DFT results

PBEsol run on Pd6NiIn5 [Immm], (001) surface, 6.5 Å film finished: work function = 4.38 eV
r²SCAN run on GeRh₂Zn (110) surface [No. 225], 8.4 Å film finished: work function = 4.89 eV
r2SCAN+rVV10 run on Co₂Ni₄Pd (112̄0) surface [No. 166], 6.3 Å film finished: work function = 4.50 eV
HSE06 run on BaGaPd, film, in (110) orientation,, about 10 Å thick (on the ordered crystal's own axes), with Ca for the outermost Ba finished: work function = 2.69 eV
HSE06 run on Ta3MoN4 [P2/m], (110) surface, 12.5 Å film finished: work function = 4.42 eV
SOGGA run on AgAuCuIn (112̄0) surface [No. 156], 4.5 Å film finished: work function = 4.57 eV
r2SCAN+SOC run on PtSrZn (010) surface [No. 62], 6.7 Å film finished: work function = 3.19 eV
TASK run on FeSi, (110) film, about 14 Å thick, with Os for the outermost Fe finished: work function = 4.58 eV
PBEsol run on CaVAs2O8 [C2/m], (100) surface, 12.0 Å film finished: work function = 6.69 eV
r²SCAN run on Pd₂Ta (100) surface [No. 71], 7.1 Å film finished: work function = 4.45 eV
r2SCAN+SOC run on AgBa₅Zn₄ (101) surface [No. 123], 11.8 Å film finished: work function = 2.74 eV
PBEsol run on Cu2GeSe2Te [Imm2], (100) surface, 8.1 Å film finished: work function = 5.01 eV
PBEsol run on Ag₂CaSr, film, in (110) orientation,, about 11 Å thick finished: work function = 2.68 eV
SOGGA run on AsS₂Y₃ (101̄0) surface [No. 164], 3.4 Å film (remark: doubtful) finished: work function = 4.24 eV
HSE12 run on Al₂LaY₄, film, in (112̄0) orientation,, about 8 Å thick (on the ordered crystal's own axes) finished: work function = 3.45 eV
r2SCAN+SOC run on Al₅HfRh₆ (010) surface [No. 65], 12.6 Å film finished: work function = 4.94 eV